First-principles data

When the (101) face of orthorhombic Mg-Ni-Al compound MgNiAl$_{4}$ (Pmma, #51) (without spin polarization) is calculated with r2SCAN, the workfunction is 4.20 eV.